Calculated properties

| formula | symmetry | case | theory | remark | result |
|---|---|---|---|---|---|
| monoclinic zirconium oxide | P2_1/c, #14 | complex formed by an Y substitutional on Zr and a Ta substitutional on Zr (Y_Zr–Ta_Zr), charge +1, spin 1/2, about C1 symmetry, nucleus: O with 3 Zr at 2.03 to 2.18 Å, 2.77 Å from the atom with the most spin | DD-PBE0 on HSE06 geometries | - | isotropic ¹⁷O hyperfine coupling a -9.22 MHz; axial ¹⁷O hyperfine coupling b (A∥ = a + 2b) -10.5 MHz; quadrupole coupling eQVzz/h of ¹⁷O -1.37 MHz; net spin on the atom (in its Voronoi cell) 0.061 electrons |
| Fe4 cluster on freestanding monolayer MoS2 with one in 16 top S atoms missing | - | lowest form found, unreacted with the surface | rev-vdW-DF2 | the same calculation in r2SCAN+rVV10 missed its lab check; each separated part has a vacancy of its own; rests on an intact structure that is metastable against reacting with the surface | binding energy per atom against isolated adatoms (positive if bound) -0.16 eV; energy to detach one atom as an isolated adatom -0.01 eV; energy to split into adsorbed clusters of 2 and 2 atoms 0.56 eV |
| amorphous In-Ga-O with In:Ga = 2:1 | - | O atom (bonded to 1 In and 3 Ga at 1.95 to 2.38 Å), defect-free, quenched sample 8 | r²SCAN with semicore states | such values missed their lab check; a learned potential made the glass | quadrupole coupling C_Q of ¹⁷O -2.20 MHz |
| aluminum and fluorine co-doped monoclinic Hf0.5Zr0.5O2 (P21/c) with cation-site and anion-site dopant fractions of 6.25% and 3.12% respectively | - | stress-free, one quasi-random Hf15Zr15Al2O62F2 cell | r²SCAN+rVV10 | - | monoclinic angle 99.0 degrees; volume per cation site 34.50 Å³ |